DFT results

Q: What does r2SCAN+rVV10 give for the 121Sb Mössbauer spectrum of La3SbSe2 (space group P-3m1)?
A: The δ(Sb) relative to InSb is 1.17 mm/s, the signed quadrupole coupling constant (QCC) of Sb is -0.67 mm/s, the electric field gradient V_zz at Sb is 1.53 ×10²¹ V/m² and the asymmetry parameter of the electric field gradient at Sb is 0.00.

Task: estimate the r²SCAN result for trigonal PdGeF6 (space group No. 163).
Answer: maximum spin moment within an atomic sphere 1.48 Bohr magnetons

Q: What does r2SCAN+rVV10 give for orthorhombic TaO2I (space group No. 63)?
A: The electron mass parallel to the a-axis is 0.27 m_e and the c-axis electron effective mass is 0.42 m_e.

Task: estimate the r2SCAN+rVV10 shifted to the HSE06 gap result for monoclinic Zn2Fr2S3 (space group No. 12).
Answer: refractive index n (λ → ∞) 2.17, optical dielectric constant 4.70, real part of the complex refractive index at 589 nm 2.26, optical birefringence (λ → ∞) 0.064, birefringence at a wavelength of 589 nm 0.081 and Abbe number 15

Q: What does r²SCAN give for hexagonal Ga6ScY (space group No. 187)?
A: The N_4d(E_F) of Y in states/(eV·Y atom) is 0.36, the N_3d(E_F) of Sc in states/(eV·Sc atom) is 0.55, the N_4s(E_F) of Ga in states/(eV·Ga atom) is 0.034 and the N_4p(E_F) of Ga in states/(eV·Ga atom) is 0.17.

Q: What does r²SCAN give for trigonal Cr4W3V2 (space group No. 164)?
A: The average partial charge on vanadium by Bader partitioning is 0.79 e, the average partial charge on tungsten by Bader partitioning is -0.61 e and the average partial charge on chromium by Bader partitioning is 0.06 e.

Q: What does r²SCAN give for orthorhombic Ru6Ti5Zr (space group No. 71)?
A: The occupation n_4d per Zr atom is 3.0, the Zr 4d-band center vs. E_F (occupied states) is -3.22 eV, the occupation n_3d per Ti atom is 2.7, the Ti 3d-band center vs. E_F (occupied states) is -2.74 eV, the occupation n_4d per Ru atom is 7.4 and the Ru 4d-band center vs. E_F (occupied states) is -3.03 eV.

Task: estimate the r2SCAN+rVV10 result for monoclinic Tl3RbCs2Cl6 (space group No. 12).
Answer: electron effective mass at 27° from the c axis 0.65 m_e and electron mass transverse to that direction 0.48 m_e

Q: What does r²SCAN give for hexagonal Ta3CaS6 (space group No. 193)?
A: The formation energy from the elements is -1.54 eV/atom.

Task: estimate the r²SCAN result for rhombohedral Sc8Ge3PTe4 (space group No. 166).
Answer: volume 23.0 Å^3/atom

Q: What does r²SCAN give for Sr2NiScPO3 (space group P4/nmm) (remark: metallic, and in good metals electrons carry most of the heat)?
A: The ratio of bulk modulus to shear modulus is 1.85, the longitudinal speed of sound is 6.07 km/s, the transverse acoustic velocity is 3.40 km/s, the average sound velocity is 3.79 km/s, the Debye temp. is 452 K and the minimum lattice thermal conductivity κ_min is 1.2 W m⁻¹ K⁻¹.

Task: estimate the r2SCAN+rVV10 result for Np2AuSb4 (space group P-4m2).
Answer: formation energy from the elements -0.65 eV/atom